Simulation summary

Task: estimate the DFT-HSE06 result for Li on Ga's site next to S on O's site in β-Ga2O3 [C2/m] (charge +1, spin 1/2, on the Ga site with 4 O at a mean 1.84 Å and the O site with 3 Ga at a mean 1.91 Å, about C1 symmetry, nucleus: S with 1 O at 1.59 Å, 1 Ga at 2.38 Å and 1 Li at 2.47 Å, part of the defect and with the most spin) (remark: this charge is never the stable one; the isotropic part lacks core polarization).
Answer: ³³S hfcc a_iso 34.1 MHz and ³³S axial hyperfine coupling constant b (where A∥ = a + 2b) 73.5 MHz

Task: estimate the PBEsol on HSE06 geometries result for Hf at the Al position complexed with S at the N position in 2H-AlN (charge +1, spin 1/2, about Cs symmetry, nucleus: S with 3 Al at 2.21 Å and 1 Hf at 2.41 Å, part of the defect, 2.41 Å from the atom with the most spin) (remark: the isotropic part lacks core polarization).
Answer: ³³S hfcc a_iso -9.14 MHz and ³³S axial hyperfine coupling constant b (where A∥ = a + 2b) -0.64 MHz

Q: What does PBEsol on HSE06 geometries give for a substitutional Be dopant complexed with a substitutional S dopant in C [No. 227] (charge -1, spin 1/2, about Cs symmetry, nucleus: S with 3 C at 1.70 to 1.78 Å and 1 Be at 1.76 Å, part of the defect and with the most spin) (remark: the isotropic part lacks core polarization)?
A: The ³³S hfcc a_iso is 13.6 MHz and the ³³S axial hyperfine coupling constant b (where A∥ = a + 2b) is 19.2 MHz.

Q: What does PBEsol on HSE06 geometries give for S at the O position complexed with Zr at the Si position in quartz (SiO2) [No. 154] (charge +1, spin 1/2, about C1 symmetry, nucleus: S with 1 Si at 2.13 Å and 1 Zr at 2.75 Å, part of the defect and with the most spin) (remark: the isotropic part lacks core polarization)?
A: The ³³S hfcc a_iso is 17.0 MHz and the ³³S axial hyperfine coupling constant b (where A∥ = a + 2b) is 78.2 MHz.